DFT results

With HISS, we obtain for Pd3S (Cmcm) (-1.5% uniaxial deformation along [100]) a density of states within about 0.2 eV of the Fermi level of 0.163 states/eV per atom.
Calculations on Fe5Ge (P-3m1) (moments aligned ferromagnetically) with DFT (r2SCAN) yield a density of states within about 0.2 eV of the Fermi level of 0.581 states/eV per atom, a spin polarisation near the Fermi level of -43.99 % and a largest spin moment on one atom of 2.789 μB.
With DFT-PBEsol, we obtain for Cu3Au5 (I4mm) (pressure: 8 GPa) a density of states within about 0.2 eV of the Fermi level of 0.269 states/eV per atom.
Calculations on InZn2Sb2 (I4/mmm) ((110) in-plane biaxial strain of +2.4%, no out-of-plane cell relaxation) with vdW-DF-cx yield a density of states within about 0.2 eV of the Fermi level of 0.337 states/eV per atom, an energy relative to the unstrained cell of 5.607 meV/atom and a mean in-plane stress, positive in tension of 1.462 GPa.
Calculations on Sn2Ni5 (P4/mmm) (using the Pt5Sn2 cell parameters) with DFT-PBEsol yield a density of states within about 0.2 eV of the Fermi level of 0.676 states/eV per atom, a shear modulus (Hill average) of 23.76 GPa, a Young's modulus (Hill average) of 55.92 GPa, an elastic constant C11 of 53.79 GPa, an elastic constant C12 of 10.52 GPa and an elastic constant C13 of 19.25 GPa.
With hybrid DFT (HSE06), we obtain for Ni3Sb4 (C2/m) (at 7.5 GPa) a density of states within about 0.2 eV of the Fermi level of 0.339 states/eV per atom.
Calculations on Sn4GeSi3 (P3m1) (pressure: 3 GPa) with DFT-PBEsol yield a density of states within about 0.2 eV of the Fermi level of 0.280 states/eV per atom.
With DFT (r2SCAN), we obtain for Ga3NiLa (I4mm) a density of states within about 0.2 eV of the Fermi level of 0.464 states/eV per atom.
Calculations on Ag2S3 (R-3m) (pressure: 2.5 GPa) with HISS yield a density of states within about 0.2 eV of the Fermi level of 0.288 states/eV per atom.
With DFT (r2SCAN), we obtain for CeCoAs2 (P4/nmm) (on the lattice of CePdAs2) a density of states within about 0.2 eV of the Fermi level of 1.232 states/eV per atom, a spin polarisation near the Fermi level of 44.76 % and a largest spin moment on one atom of 0.890 μB.
With DFT (r2SCAN), we obtain for Al3Co4Ti (P4/mmm) a density of states within about 0.2 eV of the Fermi level of 0.594 states/eV per atom.
Calculations on Ni3Ti (Pmmn) (pressure: 5 GPa) with LAK (remark: doubtful: the average over energy may be far from the value at the Fermi level itself, and can even change the other way) yield a density of states within about 0.2 eV of the Fermi level of 0.439 states/eV per atom.
With AM05, we obtain for InZnY (P-62m) a density of states within about 0.2 eV of the Fermi level of 0.170 states/eV per atom.
Calculations on AlZn4Sc5 (P4/mmm) with DFT (r2SCAN) yield a density of states within about 0.2 eV of the Fermi level of 0.703 states/eV per atom, a shear modulus (Hill average) of 50.55 GPa, a Young's modulus (Hill average) of 125.8 GPa, an elastic constant C11 of 119.0 GPa, an elastic constant C12 of 60.93 GPa and an elastic constant C13 of 67.04 GPa.
With BEEF-vdW, we obtain for TcCl6 (P-31m) a density of states within about 0.2 eV of the Fermi level of 0.687 states/eV per atom, a spin polarisation near the Fermi level of 98.65 % and a largest spin moment on one atom of 0.913 μB.
Calculations on HfSeTe (P21/m) with optB88-vdW yield a density of states within about 0.2 eV of the Fermi level of 0.099 states/eV per atom.